Simulation summary

crystal; symmetry; case; functional; remark; γ_surf [J/m^2]
tetragonal Fe2B; I4/mcm; (321) surface; r2SCAN; -; 2.9
Sr5O10As2; P2_1; (010) surface plane; r2SCAN; perhaps lowered by a distortion; 0.6
ZnCd2O3; Imm2; (100) surface plane; r2SCAN; -; 0.9
Th3FeNiN5; C2/m; (510) surface plane; r2SCAN+rVV10; -; 1.6